{"compound": "second transition state in the aqueous cleavage of the Si-Si bond of SiF₃-SiH₂SiH₃ (a cluster model of silicon) by HF", "system": "3 further explicit waters, etchant at 1 mol/L, associative path; at this point: Si-Si breaks and H transfer", "method": "B3LYP-D4/C-PCM", "silicon–silicon separation along the bond to the leaving group [Å]": 3.389, "imaginary frequency magnitude [cm^-1]": 69}